First-principles data

Task: estimate the optB88-vdW//rev-vdW-DF2 result for HCOOH(ads) → COOH(ads) + H(ads) on Ir(211) at a CO precoverage of 9.1 nm⁻² (1.09 nm² of surface per periodic cell) (remark: the same calculation in rev-vdW-DF2 missed its lab check on clean surfaces' barriers; any barrier to entering the layer is left out).
Answer: ETS − E(gas-phase reactant) 0.13 eV

Q: What does rev-vdW-DF2 give for CH3CH2I* dissociation to C2H5* + I* on I/Mo(110) with an initial coverage of 5.3 I atoms/nm² (1.12 nm² of surface per periodic cell) (remark: this method missed its lab check on clean surfaces' barriers; any barrier to entering the layer is left out)?
A: The ETS − E(gas-phase reactant) is -0.16 eV.